DFT results

crystal & space group & system & theory & remark & result \\
\hline
TeMoO$_6$ & P2$_1$/m & - & DFT-PBEsol & - & crystal density 4.850 g/cm3; mean nearest-neighbor separation 1.853 Å; lattice parameter a 3.845 Å; length of lattice vector b 5.336 Å; cell parameter along the c axis 10.66 Å; cell angle beta (conventional cell) 90.11 deg \\
SrCaHfZrO$_6$ & F$\bar{4}$3m & at 12 GPa & r2SCAN+rVV10 & doubtful & direction-averaged hole mass m$_h$ (harmonic mean) 1.209 m_e \\